Calculated properties

PbCsI3 (Cmcm) was studied in r²SCAN+rVV10, where its conduction-band density of states effective mass equals 2.37 m_e, its m*_e along the lightest axis equals 0.14 m_e, its maximum directional electron effective mass equals 11.26 m_e, its energy separation to the next conduction band at the CBM equals 1.10 eV, its m*_DOS,h equals 0.99 m_e and its lowest hole effective mass in any crystal direction equals 0.36 m_e.
YOI (C2/m) was studied in r²SCAN+D4, where its conduction-band density of states effective mass equals 2.80 m_e, its smallest vertical gap to the next band up among states near the conduction band edge equals 0.01 eV, its m*_e along the lightest axis equals 0.88 m_e, its maximum directional electron effective mass equals 8.47 m_e, its energy separation to the next conduction band at the CBM equals 0.14 eV and its m*_DOS,h equals 4.31 m_e.